Compound	Symmetry	Theory	Calculated band gap [eV]
phenakite-type Be2GeO4	-	DFT-HSE06	6.25
ilmenite-type CuVO3	R-3	DFT-HSE06	1.45
Ni2TiO4	Fd-3m	r2SCAN+U+rVV10	2.90
Cs7MgTe5F23	P-1	DFT-HSE06	2.81